[SevenNet-l3i5 (machine-learned potential)] ScGaO3 [#155] (remark: without LO-TO splitting): highest Γ-point phonon frequency = 630 1/cm